Pt<sub>2</sub>S<sub>2</sub>SeTe (Cm), (010) face, thickness t = 5.6 Å by DFT-LDA (remark: doubtful) => electronic density of states near the Fermi level (within about 0.2 eV) 0.430 states/eV per atom
In (I4/mmm) by GGA-PBEsol => electronic density of states near the Fermi level (within about 0.2 eV) 0.452 states/eV per atom, mean magnitude of the group velocity on the Fermi surface 15.23 10⁵ m/s